HSEsol run on SnWO4 in Pnna finished: magnetic moment = 0.00 μB/atom
PBE0 run on diboron trioxide (B2O3) in No. 145 finished: magnetic moment = 0.00 μB/atom
r2SCAN meta-GGA run on Zr4PtSi4 in No. 38, (0 0 1)-oriented surface finished: surface energy = 2.09 J/m2
r2SCAN meta-GGA run on BaAl2Ge in P21/m finished: density = 4.39 g/cm³, energy above competing phases = 48 meV/atom, cohesive energy = 3.68 eV/atom, states at Fermi level = 0.28 per eV per atom
r2SCAN+rVV10 run on Au2(O2)F6 in No. 2 finished: formation energy = -0.94 eV/atom
r2SCAN+rVV10 run on Bi2MnHfS6 in No. 31 finished: magnetic moment = 0.00 μB/atom
r2SCAN meta-GGA run on AuIrO4 in C2/c finished: volume = 16.2 Å³/atom
r2SCAN meta-GGA run on Y3BO3N2 in No. 47 finished: density = 3.94 g/cm³, energy above competing phases = 218 meV/atom, cohesive energy = 6.75 eV/atom